DFT results

[DFT-HSE06] CuMo3 (Pm-3n): ΔEf = 0.26 eV atom⁻¹
[DFT (LDA)] Al4SbBi3 (P-43m): ΔEf = 0.01 eV atom⁻¹